First-principles data

## Fe3Ga2SiGe3 in Cmcm
SevenNet-0 (machine-learned potential) results
volume per atom: 13.9 Å^3/atom

## MgMnP in #129, (100) surface plane, 3.7 Å thick film
PET-OMat-S (machine-learned potential) results
surface energy γ: 1.18 J/m²

## La2RuZn3 in R-3m, neutral Zn-on-La antisite, 24-atom cell
LAK results
density of electronic states g(E) within roughly 0.4 eV on either side of the Fermi level: 0.600 states/eV per atom

## BaHAt in #129, (100) surface plane, 11.8 Å thick film
r2SCAN results
calculated band gap: 3.31 eV